DFT-r2SCAN gives nitrogen incorporated in place of oxygen in an amorphous In-Ga-O network (In-to-Ga ratio of 1 to 1) (3-fold O site, pre-defect distances 1.84/1.84 Å to Ga and 2.18 Å to In) (remark: a learned potential made the glass; not checked against measurements, and a related check on crystals missed; the RPA puts such levels lower in energy; one site in one model; includes a lasting rearrangement of the glass) a transition level below conduction band (+1/-1) of 0.24 eV.
HSE06 (relaxed in HSE06) predicts that oxygen interstitial defect in a-In-Ga-O, In/Ga = 1/2 (at the position where it settles into a peroxide moiety at charge 0, one O bridging Ga atoms at 1.88 and 2.12 Å, the other bridging Ga atoms at 2.00 and 2.01 Å) (remark: a learned potential made the glass; not checked against measurements, and a related check on crystals missed; one site in one model; includes a lasting rearrangement of the glass) has a transition level below conduction band (0/-1) of 1.53 eV, a transition level below conduction band (-1/-2) of 1.55 eV, a transition level above valence band (0/-2) of 1.55 eV, a transition level above valence band (0/-1) of 1.56 eV and a transition level above valence band (-1/-2) of 1.54 eV.
DFT-r2SCAN predicts that self-trapped holes (a peroxide at charge +2) in amorphous InGaZnO4 (on atoms within a few Å of an O site at the top of the valence band, originally bonded to Zn at 1.97 Å, Ga at 1.99 Å, In at 2.13 Å, Zn at 2.16 Å) (remark: a learned potential made the glass; not checked against measurements, and a related check on crystals missed; one site in one model) has a transition level below conduction band (+2/0) of 1.36 eV and a transition level above valence band (+2/0) of 0.07 eV.
DD-PBE0 predicts that oxygen interstitial defect in a-In-Ga-O, In/Ga = 3/1 (at the position where it settles into a peroxide moiety at charge 0, one O bridging In atoms at 2.12 and 2.24 Å, the other bridging In atoms at 2.20 and 2.28 Å) (remark: a learned potential made the glass; not checked against measurements, and a related check on crystals missed; a single hole may be bound too weakly; one site in one model) has a transition level below conduction band (0/-1) of 0.42 eV, a transition level below conduction band (-1/-2) of 1.19 eV, a transition level above valence band (0/-1) of 2.57 eV and a transition level above valence band (-1/-2) of 1.80 eV.
DD-PBE0 predicts that nitrogen incorporated in place of oxygen in an amorphous In-Zn-O network (In-to-Zn ratio of 2 to 1) (O site, first coordination shell in the undefected structure: 3 In at 2.09, 2.09, 2.12 Å) (remark: a learned potential made the glass; not checked against measurements, and a related check on crystals missed; a single hole may be bound too weakly; one site in one model) has a transition level below conduction band (+1/0) of 0.12 eV and a transition level above valence band (+1/0) of 2.37 eV.
HISS gives an O2 molecule at an interstitial site in amorphous InGaZnO with an In:Ga:Zn ratio of 1:3:2 (void-adjacent site where it sits as triplet O2 in charge state 0, neither O bonded to a metal) (remark: a learned potential made the glass; not checked against measurements, and a related check on crystals missed; one site in one model) a transition level below conduction band (0/-2) of 0.96 eV, a transition level below conduction band (0/-1) of 1.07 eV and a transition level below conduction band (-1/-2) of 0.86 eV.
HSE06 (relaxed in HSE06) predicts that substitutional N at the O site in a-InGaZnO with In:Ga:Zn = 1:1:2 (4-fold O site, pre-defect distances 1.97/2.07 Å to Zn and 2.13/2.29 Å to In) (remark: a learned potential made the glass; not checked against measurements, and a related check on crystals missed; one site in one model) has a transition level below conduction band (+1/0) of 1.14 eV, a transition level below conduction band (0/-1) of 1.04 eV, a transition level above valence band (+1/-1) of 1.38 eV, a transition level above valence band (+1/0) of 1.33 eV and a transition level above valence band (0/-1) of 1.42 eV.
DD-PBE0 predicts that substitutional F at the O site in a-InGaZnO with In:Ga:Zn = 3:1:2 (O site, first coordination shell in the undefected structure: 3 In at 2.09, 2.10, 2.15 Å) (remark: a learned potential made the glass; not checked against measurements; one site in one model; includes a lasting rearrangement of the glass) has a transition level below conduction band (+1/-1) of -0.33 eV.